DFT results

gaseous WF5(SH)⁻, doublet, anion of: pentafluoro(sulfanyl)tungsten
functional: ωB97X-D3(BJ)
largest F–W–S bond angle: 180 deg